Sr₂Cu₂CdO₂Se₂ [#139], using the Sr₂Cu₂ZnO₂Se₂ cell parameters
functional: PBEsol
B0: 113 GPa

K₂InBiCl₆ [#146]
functional: MACE-MPA-0 (machine-learned potential)
B0: 16 GPa